We ran DFT (r2SCAN) on substitutional Pd on the Ta site in amorphous Ir45Ta55 (mean of the per-site values) (remark: not checked against measurements; a learned potential made the glass; only 1 site gave a value; sites were chosen for an easy hop of the host's atom) and found that its binding energy with an adjacent tantalum vacancy, positive when binding is favorable is -0.38 eV and its migration barrier into a neighboring Ta vacancy is 0.34 eV.
When substitutional Mg on the Ta site in amorphous TaC (mean of the per-site values) is calculated with DFT (r2SCAN) (remark: not checked against measurements; a learned potential made the glass; some hops don't start from their lowest state; only 2 sites gave a value; sites were chosen for an easy hop of the host's atom), the binding energy with an adjacent tantalum vacancy, positive when binding is favorable is 0.09 eV.
When Zr on Ta's site in amorphous Ta50Si20N30 (mean over sites) is calculated with PBEsol on r2SCAN geometries (remark: not checked against measurements; a learned potential made the glass; sites were chosen for an easy hop of the host's atom), the binding energy with an adjacent tantalum vacancy, positive when binding is favorable is 0.28 eV and the difference in vacancy-mediated diffusion activation energy from Ta self-diffusion, taken as barrier difference less vacancy binding energy is -0.75 eV.
When substitutional Pt on the Ta site in amorphous TaC (mean of the per-site values) is calculated with DFT (r2SCAN) (remark: not checked against measurements; a learned potential made the glass; some hops don't start from their lowest state; only 2 sites gave a value; sites were chosen for an easy hop of the host's atom), the binding energy with an adjacent tantalum vacancy, positive when binding is favorable is -0.20 eV.